First-principles data

Calculations on MnFe3 (Cmmm) with LDA yield a total magnetic moment per atom of 1.72 μB/atom.
Calculations on the (100) surface of Mn2AlSb (P21) (4.9 Å film) with PBE yield a total magnetic moment per atom of 1.59 μB/atom.